DFT results

InTi$_2$N MAX phase, cell and coordinates from the r²SCAN meta-GGA; r2SCAN; product ρλ of resistivity and mean free path (constant mean free path, along a) 18.2 ×10⁻¹⁶ Ω m²; product ρλ of resistivity and mean free path (constant mean free path, along c) 14.2 ×10⁻¹⁶ Ω m²; product ρλ of resistivity and mean free path (constant mean free path, from the conductivity's mean over directions) 16.7 ×10⁻¹⁶ Ω m²
Au$_3$Lu [Pmmn], after r2SCAN structural relaxation, unit cell with a < c < b; HSE06; product ρλ of resistivity and mean free path (constant mean free path, along a) 13.0 ×10⁻¹⁶ Ω m²; product ρλ of resistivity and mean free path (constant mean free path, along b) 11.9 ×10⁻¹⁶ Ω m²; product ρλ of resistivity and mean free path (constant mean free path, along c) 18.7 ×10⁻¹⁶ Ω m²; product ρλ of resistivity and mean free path (constant mean free path, from the conductivity's mean over directions) 14.0 ×10⁻¹⁶ Ω m²
Al$_2$Li$_3$ [R-3m], cell and coordinates from the r²SCAN meta-GGA; LAK; product ρλ of resistivity and mean free path (constant mean free path, along a) 16.4 ×10⁻¹⁶ Ω m²; product ρλ of resistivity and mean free path (constant mean free path, along c) 18.8 ×10⁻¹⁶ Ω m²; product ρλ of resistivity and mean free path (constant mean free path, from the conductivity's mean over directions) 17.1 ×10⁻¹⁶ Ω m²
PbAgLi$_2$ [F-43m], cell and coordinates from the r²SCAN meta-GGA; LAK; product ρλ of resistivity and mean free path (constant mean free path) 12.8 ×10⁻¹⁶ Ω m²
V$_3$Ta$_2$Si [P6$_3$/mmc], cell and coordinates from the r²SCAN meta-GGA; PBEsol; product ρλ of resistivity and mean free path (constant mean free path, along a) 13.8 ×10⁻¹⁶ Ω m²; product ρλ of resistivity and mean free path (constant mean free path, along c) 9.11 ×10⁻¹⁶ Ω m²; product ρλ of resistivity and mean free path (constant mean free path, from the conductivity's mean over directions) 11.8 ×10⁻¹⁶ Ω m²
Ga$_5$Mg$_2$ [I4/mmm], cell and coordinates from the r²SCAN meta-GGA; LAK; product ρλ of resistivity and mean free path (constant mean free path, along a) 16.9 ×10⁻¹⁶ Ω m²; product ρλ of resistivity and mean free path (constant mean free path, along c) 30.3 ×10⁻¹⁶ Ω m²; product ρλ of resistivity and mean free path (constant mean free path, from the conductivity's mean over directions) 19.8 ×10⁻¹⁶ Ω m²
InCu$_4$Mg [F-43m]; HSE06 (remark: not checked against measurements); product ρλ of resistivity and mean free path (constant mean free path) 7.93 ×10⁻¹⁶ Ω m²
V [Im-3m], cell and coordinates from the r²SCAN meta-GGA; PBEsol; product ρλ of resistivity and mean free path (constant mean free path) 3.45 ×10⁻¹⁶ Ω m²
TlNa [P6$_3$/mmc], cell and coordinates from the r²SCAN meta-GGA; r2SCAN; product ρλ of resistivity and mean free path (constant mean free path, along a) 42.6 ×10⁻¹⁶ Ω m²; product ρλ of resistivity and mean free path (constant mean free path, along c) 280 ×10⁻¹⁶ Ω m²; product ρλ of resistivity and mean free path (constant mean free path, from the conductivity's mean over directions) 59.3 ×10⁻¹⁶ Ω m²
Ag [Fm-3m]; r2SCAN + SOC (remark: not checked against measurements); product ρλ of resistivity and mean free path (constant mean free path) 8.51 ×10⁻¹⁶ Ω m²
Ni$_7$Hf$_3$ [P-1], r2SCAN-relaxed structure, a < b < c; HSE06; product ρλ of resistivity and mean free path (constant mean free path, from the conductivity's mean over directions) 22.4 ×10⁻¹⁶ Ω m²
CuBe [Pm-3m]; HSE06 (remark: not checked against measurements); product ρλ of resistivity and mean free path (constant mean free path) 6.34 ×10⁻¹⁶ Ω m²